DFT results

- Ba2ZnGa3Ge4 (barium zinc gallium germanide) (P-4m2, No. 115): r2SCAN meta-GGA states at the Fermi level per eV per atom of its element (Ba 5d) 0.15, states at the Fermi level per eV per atom of its element (Zn 3d) 0.003, states at the Fermi level per eV per atom of its element (Ga 4s) 0.070, states at the Fermi level per eV per atom of its element (Ga 4p) 0.16, states at the Fermi level per eV per atom of its element (Ge 4s) 0.038, states at the Fermi level per eV per atom of its element (Ge 4p) 0.23
- Nb2Ni3Pt4 intermetallic (C2/m, No. 12): r2SCAN meta-GGA volume 14 Å³ per atom